Computed values

Within r2SCAN meta-GGA, orthorhombic LaCuZn (space group Pmma, #51) is found to have a Fermi-level DOS projected onto La 5d orbitals (per eV per La atom) of 1.28, a Fermi-level DOS projected onto La 4f orbitals (per eV per La atom) of 0.14, a Fermi-level DOS projected onto Cu 3d orbitals (per eV per Cu atom) of 0.073 and a Fermi-level DOS projected onto Zn 3d orbitals (per eV per Zn atom) of 0.009.
Within r2SCAN meta-GGA, Sc2AuAs (space group Cmcm) is found to have a Fermi-level DOS projected onto Sc 3d orbitals (per eV per Sc atom) of 0.53, a Fermi-level DOS projected onto Au 5d orbitals (per eV per Au atom) of 0.050, a Fermi-level DOS projected onto As 4s orbitals (per eV per As atom) of 0.003 and a Fermi-level DOS projected onto As 4p orbitals (per eV per As atom) of 0.067.